hybrid DFT (HSE06) predicts that Pd2PtSn [P4/mmm] (-4.5% biaxial strain in the (001) plane, other dimensions held) has a mean Fermi velocity of 2.983 10⁵ m/s, an energy relative to the unstrained cell of 100.1 meV/atom and a mean in-plane stress, positive in tension of -25.23 GPa.
PET-MAD-S 1.6 (machine-learned potential) predicts that ordered Hf₀.₅Zr₀.₅MoSi [I4mm] has a bulk modulus of 164 GPa.
DFT (r2SCAN) predicts that Ru₂CuPtO₈ [Immm] (ε_biax = -1% in the (100) plane) has a density of states within about 0.4 eV of the Fermi level of 0.581 states/eV per atom, an energy relative to the unstrained cell of 2.114 meV/atom and a mean in-plane stress, positive in tension of -3.385 GPa.
PET-OMAD-S (machine-learned potential) gives In₅N₂PAs₂ [R3m] a bulk modulus of 72 GPa.
DFT (r2SCAN) gives BaCaSbH [P6̄m2] a volume of 28.6 Å³/atom.
DFT-LDA predicts that CuAl2SeTe3 [P1] has a density of states within about 0.2 eV of the Fermi level of 0.609 states/eV per atom.
DFT (PBEsol) gives Bi₂SnTe [I4̄2d] a density of states within about 0.2 eV of the Fermi level of 0.615 states/eV per atom.
DFT-LDA predicts that PdSnSe₄ [C2/m] has a volume of 22.0 Å³/atom.
PBEsol+D3(BJ) predicts that Na₅PS [P4/mmm] has a volume of 20.4 Å³/atom.
HISS+SOC gives TaPtS3Se [P3m1] a density of states within about 0.2 eV of the Fermi level of 0.355 states/eV per atom.
PET-OMAD-S (machine-learned potential) predicts that chalcopyrite zinc silicon nitride ((001) plane strained biaxially by +2.4%, remaining dimensions unchanged) has an energy relative to the unstrained cell of 15.62 meV/atom and a mean in-plane stress, positive in tension of 9.684 GPa.
r²SCAN+D4 gives Mg₂C (magnesium methanide) [Fm3̄m] ((110) plane strained biaxially by +2.25%, remaining dimensions unchanged) a static dielectric constant of 16.5.